First-principles data

According to PBEsol, La₂Zn₃Al [Cm, #8] (in the unit cell of Y₂Zn₃Al) has a density of states N(E) averaged over approximately EF ± 0.2 eV of 0.662 states/eV per atom, a directionally averaged bare plasma frequency of 3.541 eV and a ⟨ρλ⟩ (orientational average) of 15.96 10⁻¹⁶ Ω m².
At the WC level, W₂IrPt [Pmmm, #47] shows a density of states N(E) averaged over approximately EF ± 0.2 eV of 0.576 states/eV per atom and an average band velocity magnitude at EF of 4.715 10⁵ m/s.